## Ni2AgSn [Ama2], at 6 GPa
SevenNet-l3i5 (machine-learned potential) results
average volume per atom: 14.4 Å³/atom

## Al3Ni2Mn [P4/mmm, tetragonal]
LAK results
remark: doubtful: it includes the strain energy of another functional's geometry
formation enthalpy: -0.49 eV per atom